{"compound": "Si", "system": "Ru at an interstitial site, charge +1, spin 1/2, about D2d symmetry, nucleus: Si with 4 Si at 2.35 Å, 5.95 Å from the atom with the most spin, mean of 4 alike", "method": "r2SCAN on HSE06 geometries", "spin-up minus spin-down electron count in the atom's Voronoi cell [electrons]": 0.007}
{"compound": "isolated neutral B–Si diatomic system", "system": "ΔE = E_pair − ΣE_atom, lowest electronic state identified", "method": "scalar-relativistic Hartree-Fock", "remark": "not checked against measurements", "interaction potential at an internuclear distance of 0.07 Å [eV]": 9139.4, "interaction potential at an internuclear distance of 0.1 Å [eV]": 5440.5, "interaction potential at an internuclear distance of 0.125 Å [eV]": 3825.1, "interaction potential at an internuclear distance of 0.15 Å [eV]": 2827.0, "interaction potential at an internuclear distance of 0.2 Å [eV]": 1721.7, "interaction potential at an internuclear distance of 0.25 Å [eV]": 1152.2}
{"compound": "AlH(CH3)2Cl* + TaCl4* → Al(CH3)2Cl* + TaHCl4* step on the (110) surface of Al3Ta with Al termination", "method": "RPBE//rev-vdW-DF2", "remark": "this method puts whole depositions too far uphill; the program warned about an electronic state", "energy of reaction with all species adsorbed separately [eV]": 0.34}
{"compound": "amorphous HfO2 surface with an OH density of 6.7 nm⁻²", "system": "reaction HfCp2Cl2 → Hf(C5H5)2Cl* + Cl* (HfCp2Cl2 = dichlorobis(cyclopentadienyl)hafnium), in-plane cell area 1.19 nm²", "method": "r2SCAN+rVV10", "remark": "not checked against measurements; one patch of a glass that a learned potential made", "E(adsorbed products) − E(separated reactants) [eV]": -1.45}
{"compound": "an O vacancy in amorphous In-Ga-Zn oxide (In:Ga:Zn = 3:1:1)", "system": "168-atom sample no. 4", "method": "HISS + transition-state theory with r2SCAN prefactors", "remark": "a learned potential made the glass; not checked against measurements; the highest saddle's energy is only estimated", "base-10 logarithm of the defect diffusivity in cm²/s at 100 °C in the +2 charge state": -17.3, "base-10 logarithm of the defect diffusivity in cm²/s at 200 °C in the +2 charge state": -13.9, "base-10 logarithm of the defect diffusivity in cm²/s at 300 °C in the +2 charge state": -11.8, "base-10 logarithm of the defect diffusivity in cm²/s at 400 °C in the +2 charge state": -10.2}
{"compound": "SiO2/Si3N4", "system": "N atom (bonded to 3 Si at 1.70 to 1.71 Å; 3.3 Å from the defect's centre; 5.6 Å into the amorphous Si3N4 from the interface) at a Si dangling bond (backed by three N) (charge -1; 6.9 Å into the amorphous Si3N4 from the interface) in a stack", "method": "PBEsol ΔSCF on HSE06 geometries", "remark": "atoms' shifts narrowly missed their lab check; one small model of the interface", "N 1s chemical shift relative to the same atom in the absence of the defect [eV]": -0.59, "N 1s core-level shift in the initial-state approximation, with respect to the same atom in the absence of the defect [eV]": -0.60, "core-hole screening contribution to the N 1s shift with respect to the same atom in the absence of the defect [eV]": 0.01}
{"compound": "the gas-phase ion-pair formation e⁻ + SiHFI2 → SiHFI⁺ + I⁻ + e⁻", "method": "r2SCAN-D4//ωB97X-D3(BJ)", "remark": "not checked against measurements", "0 K thermochemical threshold energy [eV]": 7.92}
{"compound": "α-cristobalite SiO2(101) with 4.9 Q3 silanols (single Si-OH) per nm²", "system": "reaction O-Mo(NMe2)3* → O-MoH(NMe2)2* + MeN=CH2 (β-hydride elimination; following O-H* + Mo(NMe2)4 → O-Mo(NMe2)3* + HNMe2; the grafted Mo is bonded to one O of the surface), in-plane supercell area 1.63 nm²", "method": "ωB97M-V//r2SCAN+rVV10", "remark": "not checked against measurements", "reaction energy ΔE before by-product desorption, products adsorbed [eV]": 1.02}
{"compound": "orthorhombic Al3Ni", "space_group": "#62", "system": "Al on Ni's site paired with one Ni vacancy", "method": "r2SCAN + transition-state theory with r2SCAN vibrations", "remark": "this method missed its lab check on diffusion in compounds; a lower path may exist", "log10(D_defect,a / cm² s⁻¹) at 300 °C": -26.4}
{"compound": "4H-SiC", "space_group": "#186", "system": "Zr substituting for C, 4H structure, zirconium relaxes away from the quasi-cubic carbon site, net charge +2, 1 × 10^20 defects/cm^3, ignoring scattering by free carriers, mean over all directions", "method": "PBEsol (partly with r2SCAN force constants) + T-matrix and Boltzmann transport", "remark": "the same calculation in r2SCAN missed its lab check on dopants that give free carriers; the defect's scattering is probably a little low; from a small supercell, whose images affect the defect strongly", "phonon thermal conductivity at 300 K with mean free paths limited to 20 nm by boundary scattering [W/m-K]": 19.4, "phonon thermal conductivity at 300 K with mean free paths limited to 100 nm by boundary scattering [W/m-K]": 34.0, "phonon thermal conductivity at 300 K with mean free paths limited to 1000 nm by boundary scattering [W/m-K]": 50.5}
{"compound": "gas-phase dissociative ionization e⁻ + InMe(OH)2 → In(OH)2 + CH3⁺ + 2 e⁻", "method": "PBE0-D3(BJ)//ωB97X-D3(BJ)", "remark": "not checked against measurements", "0 K thermochemical threshold energy [eV]": 12.53}
{"compound": "cubic InP", "space_group": "#216", "system": "Ca on In's site at the antiphase boundary on (110), with an in-plane translation away from the ideal structure, q = -1", "method": "DFT (r2SCAN)", "remark": "not checked against measurements; the reference site may not be converged", "ΔE_seg (site adjacent to the fault plane, nearest position, negative = segregation favored) [eV]": 0.758, "E_seg at the most stable site near the fault, negative for binding [eV]": -0.181}
{"compound": "CaMo6S8", "space_group": "R-3", "system": "r2SCAN structure", "method": "r2SCAN + Boltzmann transport with a constant mean free path", "remark": "this method missed its lab check", "apparent carrier density 1/(e·abs(⟨RH⟩)) at 295 K [×10²² cm⁻³]": 1.02, "μ_Hall/ℓ (T = 295 K, MFP ℓ in nm) [cm²/Vs]": 1.73}
{"compound": "gas-phase reaction Ti(NMe2)3(OEt) → Ti(NMe2)3 + OEt", "method": "a collision-limit estimate on ωB97M(2)//PBE0-D3(BJ)", "remark": "not checked against measurements", "log10 of the upper-bound first-order rate constant (s⁻¹) in the high-pressure limit at 200 °C": -30.0, "log10 of the upper-bound first-order rate constant (s⁻¹) in the high-pressure limit at 300 °C": -21.3, "log10 of the upper-bound first-order rate constant (s⁻¹) in the high-pressure limit at 400 °C": -15.2}
{"compound": "wurtzite AlN doped with 50% Er on the cation sites", "system": "cell and ions relaxed to zero stress, single Al24Er24N48 SQS cell", "method": "r2SCAN+rVV10", "remark": "this method missed its lab check", "piezoelectric coupling coefficient kt^2 [%]": 23.2}
{"compound": "TiN", "system": "diffusion of Ti-site Ta via Ti vacancies, path: the lowest for long-range travel", "method": "DFT-PBEsol", "remark": "a rival form or path lies close; it may have changed its form; not checked against measurements", "migration energy at -2% biaxial strain in the (001) plane for the most favorable orientation [eV]": 5.025}
{"compound": "gaseous CF3O", "system": "name: trifluoromethoxy radical", "method": "CCSD(T)//ωB97X-D3(BJ)", "EA_ad [eV]": 4.48}
{"compound": "wet-etch step in which aqueous H2F3⁻ breaks the Si-H bond of the silicon model cluster SiH(SiH3)2-H", "system": "3 additional explicit water molecules, 1 M etchant, associative mechanism", "method": "ωB97M-V/C-PCM//B3LYP-D4", "remark": "this method missed its lab check", "activation free energy at 25 °C (largest rise from the reactants or any earlier minimum) [kJ mol⁻¹]": 90.2, "log10 of the per-bond transition state theory rate in s⁻¹ at 25 °C in 1 M etchant": -3.0}
{"compound": "gaseous EtCHO", "system": "name: propanal", "method": "binary-encounter-Bethe (BEB) theory on Hartree-Fock orbitals with an ωB97M-V threshold", "remark": "not checked against measurements", "total ionization cross section at an incident electron energy of 70 eV [Å²]": 8.54, "total ionization cross section at an incident electron energy of 100 eV [Å²]": 8.54, "total ionization cross section at an incident electron energy of 200 eV [Å²]": 7.01, "total ionization cross section at an incident electron energy of 500 eV [Å²]": 4.21, "total ionization cross section at an incident electron energy of 1000 eV [Å²]": 2.58}
{"compound": "amorphous Ga2O3", "system": "O atom (bonded to 3 Ga at 1.89 to 1.94 Å), defect-free, quenched sample 1", "method": "LAK on r2SCAN geometries", "remark": "such values missed their lab check; a learned potential made the glass", "¹⁷O quadrupolar coupling constant C_Q [MHz]": 5.14}
{"compound": "isolated neutral Tc–Tl diatomic system", "system": "lowest electronic state found, unrestricted calculation", "method": "scalar-relativistic r2SCAN", "Nα − Nβ at R = 0.4 Å": 2, "Nα − Nβ at R = 0.45 Å": 4, "Nα − Nβ at R = 0.5 Å": 2, "Nα − Nβ at R = 0.6 Å": 0.00, "Nα − Nβ at R = 0.7 Å": 0.00, "Nα − Nβ at R = 0.8 Å": 0.00}
{"compound": "gaseous TiCl2(NMe2)2", "system": "name: dichlorobis(dimethylamido)titanium", "method": "ωB97M-V//ωB97X-D3(BJ)", "Ti 3d weight in the excess-electron MO of the relaxed anion [%]": 85, "Cl 3p weight in the excess-electron MO of the relaxed anion [%]": 7, "fraction of the excess-electron orbital not spanned by the occupied free-atom shells at the anion equilibrium geometry [%]": 6, "√⟨r²⟩ of the excess-electron orbital at the anion's equilibrium structure [Å]": 1.2}
{"compound": "monoclinic InGaZnO4", "space_group": "#10", "system": "Cr substituting for Ga, cation-ordered cell, M = 1 μB at charge +2, M = 2 μB at charge +1", "method": "hybrid DFT (HSE06)", "remark": "the carrier changes its orbital on the way; such barriers missed their lab check, and real ones can be far lower", "electron capture barrier Eb (classical, CCD, initial charge state q = +2) [eV]": 0.50, "Marcus barrier for electron capture in charge state +2 [eV]": 0.55, "classical activation energy for hole capture at charge +1, from the CC diagram [eV]": 0.09, "Marcus barrier height for hole trapping at the defect with charge +1 [eV]": 0.09}
{"compound": "SiN(CH3)2* + H* → HN(CH3)2* + Si* step on the Si-terminated (10-12) facet of NbSi2", "method": "rev-vdW-DF2", "remark": "not checked against measurements", "energy of reaction with all species adsorbed separately [eV]": 0.47}